Calculated properties

tetragonal Sc4GaS3 (space group I4/mmm) by anisotropic Eliashberg theory in r²SCAN => r2SCAN superconducting critical temperature from the anisotropic Eliashberg equations with any spin–orbit coupling (SOC) correction applied 0.0 K
orthorhombic Pt7Cu5 (space group Pmm2) by r2SCAN => mass per unit volume 16.83 g/cm3, formation energy with respect to competing phases 37 meV atom⁻¹, cohesion energy 5.07 eV/atom, electronic density of states at the Fermi level N(E_F) 0.72 per eV per atom
CuMg2AlSe4 (space group I-42m) by r2SCAN => formation energy per atom -1.09 eV/atom
tetragonal Nb4CoSi (space group P4/mcc), (201) face, no spin by r2SCAN => surface energy γ 2.71 J m⁻²
monoclinic Sr2OsTaO6 (space group C2/m), (31-1) face by r2SCAN => E_vac − E_F 3.87 eV
monoclinic Gd2O3 (space group C2/m) by r2SCAN => mass per unit volume 8.32 g/cm3, formation energy with respect to competing phases 21 meV atom⁻¹, cohesion energy 7.01 eV/atom [experiment: density 8.298 g/cm³ (monoclinic)]
rhombohedral HoAu3Al7 (space group R-3c), (11-23) face by PBEsol => E_vac − E_F 4.08 eV
tetragonal PdSO4 (space group P4_2/m) by HSE06 => computed direct gap E_g^dir 3.79 eV
hexagonal Sr4Nb2O9 (space group P6_3/m) by HSE06 => computed direct gap E_g^dir 5.64 eV, mass per unit volume 4.81 g/cm3, formation energy with respect to competing phases -21 meV atom⁻¹
hexagonal HfGe2 (space group P6_222) by the Boltzmann equation for a metal (on r²SCAN's electron-phonon coupling, with PBEsol's spin-orbit correction) => r2SCAN electron mean free path at 300 K, including any spin-orbit correction 7.4 nm, r2SCAN electron-phonon resistivity at 300 K, SOC-corrected where applicable 19.57 uOhm cm, electrical resistivity of a square nanowire 8 nm wide at 300 K (r2SCAN, with any SOC correction) 33.0 uOhm cm, electron Drude lifetime τ_D at T = 300 K from r2SCAN, with spin–orbit correction if any 9.1 fs, resistivity anisotropy ρ_max/ρ_min (r2SCAN, with any spin-orbit correction) 1.13, electrical resistivity due to phonon scattering at 300 K in the direction of highest conductivity (r²SCAN plus any spin-orbit coupling correction) 18.84 uOhm cm
triclinic K6Pb2O5 (space group P-1) by r²SCAN with the gap of HSE06, with independent particles => maximum principal long-wavelength index of refraction 1.91, E_0 (Wemple-DiDomenico model) 5.9 eV
B4 MgSe, temperature: 300 by HSE06 => c-axis lattice thermal conductivity at 300 K from the Boltzmann transport equation with HSE06 26.23 W/mK
Sc2SBr2 (space group P3m1) by rev-vdW-DF2 => cell volume per atom 23.5 Å³/atom
rhombohedral ordered Sn0.75Ge0.25Te (space group R3m), (11-20) face by r²SCAN+rVV10 => surface energy γ 0.40 J m⁻²
orthorhombic Nb7Mo5 (space group Cmmm) by r2SCAN => cell volume per atom 16.9 Å³/atom
antiperovskite Mn3NiN (space group Pm-3m), (210) surface by r2SCAN => surface energy γ 1.68 J m⁻²